Simulation summary

BaZn3Ga [I4mm, no. 107] by DFT (PBEsol) => incompressibility 53 GPa
In2Al3As4Sb [R3m, no. 160] by PET-OMAD-S (machine-learned potential) => incompressibility 57 GPa
HfTi4S3Se7 [P3m1, no. 156] by rVV10 => incompressibility 37 GPa
Be3HgS2Se2 [Fmm2] by optPBE-vdW => incompressibility 71 GPa
Mg2In3AlO8 [R-3m, no. 166] by DFT (PBEsol) => incompressibility 148 GPa
Al3P2As [I-4m2, no. 119] by DFT (PBEsol) => incompressibility 82 GPa
Hf2CAs [P63/mmc] by DFT (PBEsol) => incompressibility 181 GPa
ZnHg3SSeTe2 [Cm, no. 8] by PET-OMAD-S (machine-learned potential) => incompressibility 48 GPa
KLiTe [P-6m2, no. 187] by optPBE-vdW => incompressibility 19 GPa
WPtNi [I4mm, no. 107] by DFT (PBEsol) => incompressibility 281 GPa
BaGa2SeSTe2 [Ama2, no. 40] by DFT (PBEsol) => incompressibility 28 GPa
ordered AlAs0.2Sb0.8 [I-4m2, no. 119] by PET-MAD-S 1.6 (machine-learned potential) => incompressibility 54 GPa
Ti6GaO [R-3, no. 148] by MACE-MPA-0 (machine-learned potential) => incompressibility 130 GPa
LaAu4In2 [I4/mmm, no. 139] by DFT (PBEsol) => incompressibility 110 GPa
VRuPtAu [Pmmm, no. 47] by DFT (PBEsol) => incompressibility 255 GPa
K2ScSbTe2S2 [P2/m, no. 10] by SevenNet-0+D3(BJ) (machine-learned potential) => incompressibility 34 GPa